DFT results

CrFe₂Ni₅ (space group I4/mmm) was studied in r2SCAN meta-GGA, where its heat of formation equals -0.04 eV atom⁻¹.
Ba₃Cu₃Ga₈ (space group Immm) was studied in r2SCAN meta-GGA, where its real part of the dielectric function at 633 nm equals -0.35 and its imaginary dielectric function ε2(633 nm) equals 25.
Within r2SCAN meta-GGA, YSc₂P₃ (space group Immm) is found to have a Bader volume averaged over Y sites of 14.3 Å^3, a Bader volume averaged over Sc sites of 10.9 Å^3 and a Bader volume averaged over P sites of 28.4 Å^3.
K3Ag2MnCl8 (space group P-3m1) was studied in r²SCAN+U+rVV10, where its net magnetization equals 0.12 T and its P(EF) equals 100 %.